Computed values

LaMn₂SbAs in Cmcm; GGA-PBEsol; min. optical phonon freq. at Γ (imag. as negative) 78.61 cm-1